Calculated properties

HSE06+rVV10 on r2SCAN+rVV10 geometries run on Ca adatom on free-standing single-layer 1H-MoS2 containing three empty S columns about one ring, where it lands, in a periodic sheet of 75 atoms finished: HOMO energy relative to the vacuum level on the atom's side = -5.20 eV, bottom empty electronic level, measured from the vacuum level on the side where the atom sits = -4.12 eV